Crystal & System & Functional & Remark & ¹⁷O quadrupole coupling constant (C_Q) [MHz] & Asymmetry ηQ of the quadrupole coupling tensor \\
\hline
amorphous InGaZnO4 (cooled at 3 K/ps) & O atom (bonded to 2 Ga and 1 Zn at 1.82 to 1.99 Å), defect-free, quenched sample 7 & r2SCAN & such values missed their lab check; a learned potential made the glass & 4.91 & 0.17 \\